First-principles data

With r²SCAN on HSE06 geometries, we obtain for the Al_Sn–Sb_Sn complex in cassiterite (tin dioxide) (charge +1, spin 1/2, about C1 symmetry, nucleus: Sb with 6 O at 1.99 to 2.02 Å, part of the defect, 4.14 Å from the atom with the most spin) (remark: the isotropic part lacks core polarization; in a test radical the isotropic part was over 25% off the all-electron value) a ¹²¹Sb isotropic hyperfine parameter a of -10.1 MHz and an anisotropic HFCC A_dip(¹²¹Sb) (with A∥ = A_iso + 2A_dip) of 0.27 MHz.
Calculations on the point defect Sb_N in aluminum nitride (charge +2, spin 1, about Cs symmetry, nucleus: Sb with 4 Al at 2.44 to 2.56 Å, part of the defect and with the most spin) with DD-PBE0 on HSE06 geometries (remark: the isotropic part lacks core polarization) yield a ¹²¹Sb isotropic hyperfine parameter a of 54.6 MHz and an anisotropic HFCC A_dip(¹²¹Sb) (with A∥ = A_iso + 2A_dip) of -232 MHz.